Simulation summary

CsRbK4I6 [C2/m, monoclinic]; DFT (LDA); calculated smallest direct gap 3.950 eV
SrZnYTaO6 [F-43m, cubic]; DFT-PBEsol; softest optical mode frequency at q = 0 (negative if unstable) -298.2 cm⁻¹
Mo2CoB2 [Immm]; DFT-r2SCAN; formation energy -0.47 eV per atom
WSi2 [Pnma]; DFT-r2SCAN; spectral reflectance at 589 nm 43.13 %; optical constant n at 589 nm 4.648; imaginary refractive index (589 nm) 0.889; optical constant n at 193 nm 2.915; imaginary refractive index (193 nm) 3.628; vs lab value: WSi2 (C11b, I4/mmm): refractive index 1.073 (single crystal, at 193.7 nm, along c, reflectivity and ellipsometry)
Al7N5As2 [R3m, rhombohedral]; DFT-PBEsol; formation energy -0.95 eV per atom
Cs3Rb2CuBiSb [R3m, rhombohedral], under an applied pressure of 2 GPa; BEEF-vdW; directionally averaged hole effective mass (harmonic mean) 1.057 mₑ
Mo2Cu3Ni3 [P-6m2, hexagonal]; PET-OMat-S (machine-learned potential); B0 191 GPa
CaMgTi2O6 [Pmn2_1, orthorhombic]; MACE-MPA-0 (machine-learned potential); formation energy -3.14 eV per atom
Rh5Co [P-3m1, trigonal], ε_biax = +0.5% in the (0001) plane; DFT-HSE06; net spin moment 0.57 Bohr magnetons per atom
GaSb2Se [R3m, rhombohedral], shear strain of +5.4% between the [0001] and [11-20] directions; rev-vdW-DF2; density of states within about 0.2 eV of the Fermi energy 0.401 states/eV per atom; ⟨vF⟩ 6.726 10⁵ m/s; elastic strain energy 0.676 meV atom⁻¹; τ 0.420 GPa
Ac2HfN2S2 [I4/mmm], +1.5% uniaxial strain along [001]; DFT-HSE06; calculated electronic band gap 1.97 eV
Ca2Ga2O5 [Ima2, orthorhombic], +1.2% [010] uniaxial strain; PET-OMAD-S (machine-learned potential); elastic strain energy 0.924 meV atom⁻¹; uniaxial tensile stress (negative in compression) 2.050 GPa
Ti5Mo [P6/mmm, hexagonal]; DFT-PBEsol; volume per atom 16.1 Å^3/atom
HfMoTa2Si4 [Pmmm]; DFT-HSE06 (remark: without LO-TO splitting); maximum zone-center phonon frequency (no LO-TO splitting) 403 cm⁻¹
ZrTiSi2 [Pmm2, orthorhombic]; PET-MAD-S 1.6 (machine-learned potential); formation energy -0.54 eV per atom
HfZr2SiO8 [Immm]; DFT-r2SCAN; calculated electronic band gap 3.06 eV